Formula; Symmetry; Case; Functional; Remark; Result; experiment
Ba2PdWO6; I4/mmm; no spin; DFT-r2SCAN; -; formation energy from the elements -2.41 eV atom⁻¹; -
Zr6FeIn2; P-62m; -; DFT-PBEsol; -; "D_calc 7.40 g/cm^3; electronic DOS g(EF) 1.34 per eV per atom"; -
PtAsS; P213; -; DFT-r2SCAN; -; formation energy from the elements -0.45 eV atom⁻¹; -
lanthanum bismuth oxide La2BiO2; I4/mmm, tetragonal; -; DFT-r2SCAN; -; calculated energy band gap 0.00 eV; -
Pb2CdO2Cl2; C2/m, monoclinic; -; r2SCAN+rVV10; -; "D_calc 6.99 g/cm^3; formation energy ΔEcp relative to the most competing phases -33 meV per atom; energy of cohesion 3.70 eV atom⁻¹"; -
UOF; P4/nmm, tetragonal; -; DFT-r2SCAN; -; calculated energy band gap 0.10 eV; -
thallium gold telluride TlAuTe; P6_3/mmc, hexagonal; spin polarisation off; DFT-r2SCAN; -; "D_calc 9.65 g/cm^3; energy of cohesion 2.83 eV atom⁻¹; electronic DOS g(EF) 0.026 per eV per atom"; -
potassium manganese oxide KMnO2; C2/m, monoclinic; transition: Néel; r2SCAN+U+rVV10 fit to orders; -; Curie-Weiss temperature from energy mapping -200 K; -
chromium osmium oxide CrOsO4; P2_1/c, monoclinic; -; r2SCAN+U; -; formation energy from the elements -1.71 eV atom⁻¹; -
ordered ZrTa0.5Nb0.5; Cmmm, orthorhombic; -; DFT-r2SCAN; -; formation energy from the elements 0.17 eV atom⁻¹; -
Ca2CuO2F2; I4/mmm; -; DFT-r2SCAN; -; formation energy from the elements -2.96 eV atom⁻¹; -
strontium molybdenum oxide SrMo2O7; C2, monoclinic; -; DFT-r2SCAN; -; "D_calc 3.14 g/cm^3; formation energy ΔEcp relative to the most competing phases 77 meV per atom; energy of cohesion 5.71 eV atom⁻¹"; -
uranium nickel phosphide UNi2P2; I4/mmm, tetragonal; -; DFT-PBE; -; formation energy from the elements -0.80 eV atom⁻¹; -
silver manganese gallium telluride Ag2MnGaTe4; I-4, tetragonal; -; DFT-r2SCAN; -; atomic volume 30.8 Å³/atom; -
layered perovskite NaLaTiO4; -; -; DFT-r2SCAN; -; incompressibility 123 GPa; -
LuHfN2Br; R-3m, rhombohedral; -; r2SCAN with spin-orbit coupling; -; "VBM spin splitting (r2SCAN) 0.000 meV; αR (VBM, r2SCAN) 0.00 eV Å; CBM spin splitting (r2SCAN) 0.000 meV; r²SCAN conduction-band-edge Rashba constant 0.00 eV Å; valley splitting energy at the top of the valence band with the r2SCAN meta-GGA 0.000 meV"; -
intermetallic MnFePt2; Pmmm, orthorhombic; double counting: fixed, kelvin: 600; PBEsol+DMFT at 600 K with a fixed double counting; -; magnetic-ion contribution to the states at the poorer edge of the DMFT gap (0 if there is no gap or a wide band sets it) 0.0 %; -
intermetallic VOs; Pm-3m, cubic; -; DFT-PBEsol; -; total magnetic moment per atom 0.00 μB per atom; -
ordered CdTe0.6Se0.4; R3m, rhombohedral; -; DFT-HSE06; -; calculated energy band gap 1.05 eV; CdTe0.6Se0.4 (alloy): band gap 1.32 eV (minimum of gap versus composition)
ordered Gd2Mg0.5Zn0.5; P4/mmm, tetragonal; -; DFT-PBE; -; total magnetic moment per atom 5.06 μB per atom; -
CsSi2O3N; Imma, orthorhombic; -; r2SCAN+rVV10; -; total magnetic moment per atom 0.00 μB per atom; -
TlCuFe2S4; Fmm2; -; r2SCAN+rVV10; -; "D_calc 4.17 g/cm^3; formation energy ΔEcp relative to the most competing phases 109 meV per atom; energy of cohesion 4.02 eV atom⁻¹"; -
lithium cobalt silicide Li2CoSi3; P6_3/mmc, hexagonal; -; the RPA on formation and cohesion (on PBEsol's orbitals); from ferromagnetic hcp Co; formation energy in the random phase approximation -0.27 eV atom⁻¹; -
calcium gallium phosphide CaGa2P2; R-3m, rhombohedral; -; DFT-HSE06; -; total magnetic moment per atom 0.00 μB per atom; -